We ran r²SCAN+rVV10 on the m-WO3(001)-supported Ru_2 cluster (bare support) (most favorable lying-down configuration) (remark: an atom lies within the surface) and found that its min. d(Ru–Ru), intracluster is 2.51 Å, its d_min(O_surf) is 1.96 Å, its sum of the Bader charges of the cluster atoms is 1.69 e, its cluster-projected net spin moment, Hirshfeld scheme is 1.8 Bohr magnetons and its cluster–support adhesion energy, E_adh (gas-phase cluster fixed in the adsorbed geometry as reference, positive for binding) is 5.52 eV.